Calculated properties

Cl9 Cr2 In1 Tl3 (space group P$\bar{3}$m1) by hybrid DFT (HSE06) -> sizes of the largest moments within atomic spheres (Cr) 3.61 μB
Ba1 Ir1 O6 Te1 (space group P312) by hybrid DFT (HSE06) -> sizes of the largest moments within atomic spheres (Ir) 0.48 μB, sizes of the largest moments within atomic spheres (O) 0.11 μB